DFT results

| Crystal | Symmetry | Method | λ_ep | Relative contribution of the three lowest phonon branches to λ [%] | SC transition temperature (Tc) [K] | Superconducting Tc from anisotropic theory [K] | Phonon-enhanced Sommerfeld coefficient [mJ/(K² mol of formula units)] | Spin-summed density of states at the Fermi energy [per eV per atom] |
|---|---|---|---|---|---|---|---|---|
| Ni₃N | P6₃22 | DFT-r2SCAN | 0.31 | 19 | 0.00 | 0.00 | 7.2 | 0.59 |